First-principles data

r2SCAN with HSE06 band edges run on orthorhombic Ta2Pt3Se8 in Pbam, N at the Se position (N(Se)), site 4g at 0.03 0.84 0, in the growth that favours it most finished: formation energy with Fermi level in mid gap = 2.50 eV
r2SCAN+rVV10 with HSE06 band edges run on orthorhombic Y2Se3 in Fddd, F at the Se position (F(Se)), site 32h at 0.12 0.37 0.21, in the growth that favours it most finished: formation energy with Fermi level in mid gap = 0.52 eV